Simulation summary

r²SCAN gives Ba2Fe4P3Br3 (space group Amm2) a density of states within about 0.4 eV of the Fermi energy of 0.406 states/eV per atom, a spin polarisation in the vicinity of the Fermi level of -36.41 % and a maximum site-projected spin moment of 2.890 Bohr magnetons.
HSE gives the (11-20) facet of HgZnSSe (space group R3m) (8.3 Å slab) an electron affinity (EA) of 4.30 eV.